DFT results

formula, symmetry, method, result
Na3Li2Fe3Zr2Ti2O15, P3, DFT (r2SCAN), D_calc 4.19 g/cm3; ΔE vs. competing phases 85 meV/atom; E_coh 5.66 eV per atom
MgNiMnO4, Pmma, r2SCAN+U, D_calc 4.68 g/cm3; ΔE vs. competing phases 17 meV/atom
SrMo2O5, R3m, DFT (r2SCAN), D_calc 6.23 g/cm3; ΔE vs. competing phases 55 meV/atom; E_coh 5.86 eV per atom; DOS at the Fermi level 0.16 per eV per atom
YNbF6, P-1, r2SCAN+rVV10, D_calc 4.57 g/cm3; ΔE vs. competing phases 58 meV/atom; E_coh 5.84 eV per atom